First-principles data

According to GGA-PBEsol, the (1 1 0) face of MoIr3Al2 [P4/mmm] (10.2 Å thin film) has a work function of 4.91 eV.
According to GGA-PBEsol, a (101)-oriented film of Ti2Pd (around 12 angstroms thick, outermost titanium swapped out for bismuth) has a work function of 4.36 eV.
According to HSE06, the Ga(Ge) defect (site 2 of 2) in SiGe2N4 [P21/m] (1 of 8 replaced) has a calculated largest energy gap near the Fermi level of 3.417 eV, a calculated gap between the highest occupied and lowest unoccupied levels of 0.000 eV, a cell spin magnetic moment of 0.999 μ_B and a largest local spin magnetic moment μ_spin of 0.234 μ_B.
According to OFR2, the (1 1 0) face of Zr2NbRh [P4/mmm] (11.6 Å thin film) has a mean density of states in a window of roughly ±0.2 eV centred on EF of 1.184 states/eV per atom.
According to r²SCANh, the Cd(In) defect in Tl3In2I5 [C2/m] (1 of 6 replaced) has a calculated gap between the highest occupied and lowest unoccupied levels of 0.976 eV, a cell spin magnetic moment of 1 μ_B and a largest local spin magnetic moment μ_spin of 0.497 μ_B.
According to r²SCAN, α-manganese sulfide has a lattice parameter a of 5.222 Å, a volumetric mass density of 4.058 g/cm3, a mean nearest-neighbor separation of 2.611 Å and an average distance from Mn to its 6 nearest neighbors of 2.611 Å. As measured, it has a = 5.223 Å (rock salt) and a density of 3.99 g/cm³ (α, pycnometry).
At the r²SCAN level, LiMoOsAl [F-43m] shows a calculated Eg of 0.00 eV.
According to GGA-PBEsol, Be3HgS4 [P-43m] has a formation energy from the elements of -0.79 eV per atom.
At the r²SCAN+rVV10 level, H substituting for O (site 3 of 4) in YLuGe2O7 [C2] (1 in 21) shows a cell spin magnetic moment of 1 μ_B and a largest local spin magnetic moment μ_spin of 0.091 μ_B.
According to PET-OMAD-S (machine-learned potential), the (1 0 0) face of LaIrSn3 [I4mm] (9.5 Å thin film) has a surface formation energy of 0.71 J m-2.
At the r²SCAN level, a nanosheet of VTe2H [R3m] (1 ML) (remark: doubtful: it includes the strain energy of another functional's geometry) shows a formation energy from the elements of -0.27 eV per atom.
At the r²SCAN level, Ti3ZnCN [P-3m1] shows a lattice parameter a of 3.049 Å and a length of lattice vector c of 18.20 Å.